We ran PBE+D3 on 3C-SiC (uniaxial [110] strain of +2%) (remark: doubtful) and found that its hole mass (harmonic mean over directions) is 0.494 m_e, its energy relative to the unstrained cell is 5.614 meV/atom and its uniaxial stress, positive in tension is 8.579 GPa. Experiment gives unstrained SiC (3C, F-43m) a hole mass of 0.45 m_e.
When rock-salt BaSe (Fm-3m) (at p = 1.5 GPa) is calculated with optB88-vdW, the hole mass (harmonic mean over directions) is 0.425 m_e.
We ran GGA-PBEsol on AlBNP (P3m1) (under uniaxial strain of +1% in the [11-20] direction, other dimensions fixed) and found that its hole mass (harmonic mean over directions) is 0.392 m_e, its energy relative to the unstrained cell is 1.268 meV/atom and its uniaxial stress, positive in tension is 3.583 GPa.
When AlSb (F-43m) (+2.25% uniaxial strain along [111], other dimensions held) is calculated with optB88-vdW, the hole mass (harmonic mean over directions) is 0.151 m_e, the energy relative to the unstrained cell is 4.549 meV/atom and the uniaxial stress, positive in tension is 2.138 GPa. In the lab, unstrained AlSb (F-43m) shows a hole mass of 0.4 m_e.
When MgO (Fm-3m) (-2.4% biaxial strain in the (111) plane) is calculated with LAK, the hole mass (harmonic mean over directions) is 0.917 m_e, the energy relative to the unstrained cell is 15.83 meV/atom and the mean in-plane stress, positive in tension is -11.44 GPa.
When layered LiRhO2 (R-3m) is calculated with GGA-PBEsol (remark: doubtful), the hole mass (harmonic mean over directions) is 3.168 m_e.
When BeZn2S3 (P3m1) is calculated with GGA-PBEsol, the hole mass (harmonic mean over directions) is 0.432 m_e, the shear modulus (Hill average) is 40.09 GPa, the Young's modulus (Hill average) is 103.7 GPa, the elastic constant C11 is 140.5 GPa and the elastic constant C12 is 55.29 GPa.
We ran GGA-PBEsol on Al3PAs2 (I-4m2) (cell parameters taken from Al3PSb2) and found that its hole mass (harmonic mean over directions) is 0.177 m_e.
We ran r²SCAN+rVV10 on InBPSb (R3m) and found that its hole mass (harmonic mean over directions) is 0.163 m_e, its shear modulus (Hill average) is 48.85 GPa, its Young's modulus (Hill average) is 121.7 GPa, its elastic constant C11 is 148.3 GPa and its elastic constant C12 is 41.94 GPa.
We ran GLLB-SC on rock-salt SrS (Fm-3m) (biaxial ε∥ = +3.6%, (001) plane) and found that its hole mass (harmonic mean over directions) is 0.658 m_e.
We ran TPSS on KICl2 (R-3m) and found that its hole mass (harmonic mean over directions) is 1.369 m_e.
We ran GGA-PBEsol on AlB2N3 (I-4m2) (biaxial ε∥ = -0.8%, (001) plane) (remark: doubtful) and found that its hole mass (harmonic mean over directions) is 0.777 m_e.
We ran PBE+D3 on 2H-SnS2 (P-3m1) and found that its hole mass (harmonic mean over directions) is 0.628 m_e.
When spinel MgGa2O4 (Fd-3m) is calculated with GLLB-SC (remark: doubtful), the hole mass (harmonic mean over directions) is 1.623 m_e.
We ran GGA-PBE on cubic HgF2 (at p = 1.5 GPa) and found that its hole mass (harmonic mean over directions) is 2.745 m_e.
When hexagonal La2O3 (uniaxial [0001] strain of -2.4%) is calculated with LAK (remark: doubtful), the hole mass (harmonic mean over directions) is 1.930 m_e.
We ran WC on ordered AlP0.5As0.5 (P-4m2) (biaxial ε∥ = +1%, (001) plane) and found that its hole mass (harmonic mean over directions) is 0.279 m_e.
We ran r²SCAN+D3(BJ) on NaAgBr2 (P4/mmm) and found that its hole mass (harmonic mean over directions) is 0.622 m_e and its energy of mixing from AgBr and NaBr in the Fm-3m structure is 4.649 meV/atom.
When antifluorite Rb2S (Fm-3m) is calculated with rSCAN (remark: doubtful), the hole mass (harmonic mean over directions) is 2.807 m_e.
When cassiterite (SnO2) (biaxial ε∥ = +1.5%, (001) plane) is calculated with revPBE+D3(BJ) (remark: doubtful: the gap is so narrow that the bands may be inverted), the hole mass (harmonic mean over directions) is 1.529 m_e.
When BeZnS2 (P-4m2) is calculated with GGA-PBE, the hole mass (harmonic mean over directions) is 0.451 m_e, the shear modulus (Hill average) is 45.76 GPa, the Young's modulus (Hill average) is 115.4 GPa, the elastic constant C11 is 148.4 GPa and the elastic constant C12 is 30.20 GPa.
We ran GGA-PBE on alpha-Zr2N2S (biaxial ε∥ = -1%, (0001) plane) and found that its hole mass (harmonic mean over directions) is 0.406 m_e, its energy relative to the unstrained cell is 3.082 meV/atom and its mean in-plane stress, positive in tension is -3.389 GPa.
We ran r²SCAN on β-cristobalite SiO2 (I-42d) (under uniaxial strain of +2% in the [001] direction, other dimensions fixed) and found that its hole mass (harmonic mean over directions) is 2.952 m_e.
When B3NP2 (Imm2) is calculated with GGA-PBE, the hole mass (harmonic mean over directions) is 0.294 m_e.